Computed values

formula  case  theory  remark  result
gas-phase reaction AlH(CH3)Br → AlHBr + CH3  -  CCSD(T)//PBE0-D3(BJ)  not checked against measurements  ΔHr(T = 298 K) 342.7 kJ/mol
MoO2Br2 + Si2H6 → MoO(SiH3O)(SiH3)Br2 (addition, gas phase)  -  CCSD(T)//ωB97X-D3(BJ)  not checked against measurements  ΔHr(T = 298 K) -57.6 kJ/mol
gas-phase reaction WOF4 → WOF3 + F  -  CCSD(T)//PBE0-D3(BJ)  -  ΔHr(T = 298 K) 538.3 kJ/mol
the gas-phase ligand exchange RhCl(CO)2 + AlI3 → RhI(CO)2 + AlClI2  -  CCSD(T)//ωB97X-D3(BJ)  not checked against measurements  ΔHr(T = 298 K) -43.6 kJ/mol
gas-phase reaction InEt2(hmds) + H2O → InEt2(OH) + SiMe3(NHSiMe3)  hmds: bis(trimethylsilyl)amido  r2SCAN-D4//PBE0-D3(BJ)  not checked against measurements  298 K reaction enthalpy -5.5 kJ/mol
gas-phase reaction NiCl2 + SiH4 → NiHCl + SiH3Cl  -  PBE0-D3(BJ)  not checked against measurements  298 K reaction enthalpy 63.8 kJ/mol; entropy change of the reaction at 298 K and 1 bar 30 J/(mol K)
gas-phase ligand-exchange reaction NbCl5 + AlH(CH3)2 → NbHCl4 + Al(CH3)2Cl  -  CCSD(T)//ωB97X-D3(BJ)  not checked against measurements  ΔHr(T = 298 K) -71.9 kJ/mol
gas-phase reaction SiCl4 + NH3 → SiCl3(NH2) + HCl  -  CCSD(T)//PBE0-D3(BJ)  -  298 K reaction enthalpy 13.4 kJ/mol
gas-phase reaction Sc(acac)3 → Sc(CH3C(O)CHC(CH2)O)(acac) + Hacac  Hacac: acetylacetone (enol), acac: acetylacetonate  RPBE//PBE0-D3(BJ)  not checked against measurements  ΔHr(T = 298 K) 214.4 kJ/mol
gas-phase reaction Sn(OtBu)4 + HF → SnF(OtBu)3 + tBuOH  -  r2SCAN-D4//PBE0-D3(BJ)  not checked against measurements  298 K reaction enthalpy -30.0 kJ/mol
gas-phase reaction Si(NMe2)(OMe)3 → SiH(OMe)3 + MeN=CH2  -  PBE0-D3(BJ)  not checked against measurements  298 K reaction enthalpy 176.2 kJ/mol; entropy change of the reaction at 298 K and 1 bar 177 J/(mol K)
the gas-phase reaction SiCl(CH3)3 + cyclo[OSiH2OSiH2OSiH2OSiH2] → Si(CH3)3(OSiH2OSiH2OSiH2OSiH2Cl)  second reactant: a molecular model of a siloxane ring of four Si; surface modeled: silica  PW6B95-D3(BJ)//ωB97X-D3(BJ)  not checked against measurements  ΔHr(T = 298 K) -11.9 kJ/mol
the gas-phase reaction Ir(allyl)(CO)2 + H2 → IrH(CO)2 + propene  -  ωB97M-V//PBE0-D3(BJ)  not checked against measurements  298 K reaction enthalpy 126.4 kJ/mol; reaction Gibbs energy, ΔrG, at T = 298 K and p = 1 bar 104 kJ/mol; reaction Gibbs energy, ΔrG, at T = 500 K and p = 1 bar 89 kJ/mol; reaction Gibbs energy, ΔrG, at T = 700 K and p = 1 bar 75 kJ/mol
gas-phase reaction Ru(EtCp)(dmpd) + Si(OH)(NH2)3 → Ru(OSi(NH2)3)(dmpd) + EtCpH  second reactant: a molecular model of a silanol on nitride; surface modeled: silicon nitride; EtCpH: 1-ethylcyclopentadiene, dmpd: 2,4-dimethylpentadienyl  PBE0-D3(BJ)//ωB97X-D3(BJ)  not checked against measurements; the new group bends back onto the metal, which a surface may not allow  ΔHr(T = 298 K) 159.1 kJ/mol
the gas-phase ligand exchange HfCl4 + Zn(C2H5)2 → Hf(C2H5)Cl3 + Zn(C2H5)Cl  -  CCSD(T)//ωB97X-D3(BJ)  not checked against measurements  ΔHr(T = 298 K) 24.4 kJ/mol
gas-phase reaction Ti(OtBu)4 + H2O → Ti(OH)(OtBu)3 + tBuOH  -  r2SCAN-D4//PBE0-D3(BJ)  not checked against measurements  298 K reaction enthalpy 17.7 kJ/mol
gas-phase reaction NbBr3 → NbBr2 + Br  -  optB88-vdW//PBE0-D3(BJ)  not checked against measurements  ΔHr(T = 298 K) 369.4 kJ/mol
WO2Cl2 + CH3OH → WO(CH3O)(OH)Cl2 (addition, gas phase)  -  PBE0-D3(BJ)//ωB97X-D3(BJ)  not checked against measurements  ΔHr(T = 298 K) -69.9 kJ/mol
gas-phase ligand-exchange reaction WCl6 + AlH3 → WHCl5 + AlH2Cl  -  CCSD(T)//ωB97X-D3(BJ)  not checked against measurements  ΔHr(T = 298 K) -87.4 kJ/mol
the gas-phase reaction Al(CH3CH(CH3)O)(CH3)2 + Si(OH)(OSiH3)3 → Al(CH3CH(CH3)O)(CH3)(OH) + Si(CH3)(OSiH3)3  second reactant: a molecular model of a lone silanol; surface modeled: silica  r2SCAN-D4//ωB97X-D3(BJ)  not checked against measurements  ΔHr(T = 298 K) -34.1 kJ/mol
gas-phase reaction Mo((CH3)3CN)2(N(CH3)2)2 → Mo((CH3)3CN)2(CH3NCH2) + HN(CH3)2  -  ωB97M(2)//PBE0-D3(BJ)  not checked against measurements  ΔHr(T = 298 K) 214.8 kJ/mol
gas-phase reaction SeH(tBu) → SeH2 + Me2C=CH2  -  CCSD(T)//PBE0-D3(BJ)  not checked against measurements  298 K reaction enthalpy 78.6 kJ/mol
the gas-phase reaction SiH3N(CH3)2 → SiHN(CH3)2 + H2  -  r2SCAN+rVV10//PBE0-D3(BJ)  not checked against measurements  ΔHr(T = 298 K) 156.8 kJ/mol
gas-phase reaction BH2OCH(CH2N(CH3)2)(CH3) → BH2OCHCH2N(CH3)2 + CH3  -  r2SCAN-D4//PBE0-D3(BJ)  not checked against measurements  ΔHr(T = 298 K) 310.9 kJ/mol
reaction RhH(CO)4(g) + Si2H6(g) → Rh(SiH3)(CO)4(g) + SiH4(g)  -  CCSD(T)//ωB97X-D3(BJ)  not checked against measurements  ΔHr(T = 298 K) -46.4 kJ/mol
gas-phase reaction CH3NHCHCH2 → CH2CHNH + CH3  -  r2SCAN+rVV10//PBE0-D3(BJ)  -  ΔHr(T = 298 K) 268.0 kJ/mol
the gas-phase oxidative addition Pt(CH3)2(cod) + H2O → PtH(CH3)2(cod)(OH)  cod: 1,5-cyclooctadiene  r2SCAN-D4//ωB97X-D3(BJ)  the same calculation in ωB97M-V missed its lab check on transition metals' reaction enthalpies; the path may end in a higher isomer of the product  ΔHr(T = 298 K) 85.5 kJ/mol
gas-phase reaction ZnMe(NHEt) → ZnHMe + HN=CHMe  -  r2SCAN-D4//PBE0-D3(BJ)  not checked against measurements  298 K reaction enthalpy 106.1 kJ/mol
gas-phase reaction Si(OCH3)3(CH2CH2CH3) + Si(OH)3(Si(OH)3) → Si(OCH3)2(Si(OH)3)(CH2CH2CH3) + Si(OH)3(OCH3)  second reactant: a molecular model of an oxygen vacancy, which is an Si-Si bond; surface modeled: silica  r2SCAN-D4//ωB97X-D3(BJ)  not checked against measurements  ΔHr(T = 298 K) -1.2 kJ/mol
gas-phase reaction TiCp2Me2 + NH3 → TiCpMe2(NH2) + CpH  -  r2SCAN-D4//PBE0-D3(BJ)  not checked against measurements  298 K reaction enthalpy 64.7 kJ/mol
WOCl4 + N2H4 → W(NH2NH)(OH)Cl4 (addition, gas phase)  -  PW6B95-D3(BJ)//ωB97X-D3(BJ)  not checked against measurements  ΔHr(T = 298 K) -37.2 kJ/mol
the gas-phase protolysis SiHCl3 + HCOOH → SiCl3OCHO + H2  -  PW6B95-D3(BJ)//ωB97X-D3(BJ)  -  ΔHr(T = 298 K) -71.5 kJ/mol